- KAg2SbS3 (space group P-1, No. 2): DFT-PBE enthalpy of formation -0.46 eV per atom